formula & space group & system & functional & result \\
\hline
Cl at the (11-22)[1-100] symmetric tilt grain boundary in hcp Ru & - & substituting for Ru, 4.23 solute atoms per nm² & r2SCAN & shortest Cl-Ru distance 2.31 Å; Bader charge of the Cl solute -0.48 e; expansion normal to the boundary, relative to the clean one 0.08 Å \\
Cl substituting for Al at the Σ3 (112)[1-10] symmetric tilt grain boundary in CsCl-type RuAl & - & areal solute density 1.15 atoms/nm² & r2SCAN & shortest Cl-Ru distance 2.32 Å; shortest Cl-Al distance 2.81 Å; Bader charge of the Cl solute -0.57 e; expansion normal to the boundary, relative to the clean one 0.02 Å \\
Ru2Al3 & I4/mmm, no. 139 & Cl bound to the Al vacancy, minimum-energy Al position, Cl coordination: 4 Ru + 5 Al & r2SCAN & shortest Cl-Ru distance 2.33 Å; shortest Cl-Al distance 2.70 Å; distance of Cl from the nearest ideal Al site (a vacated one) 0.25 Å \\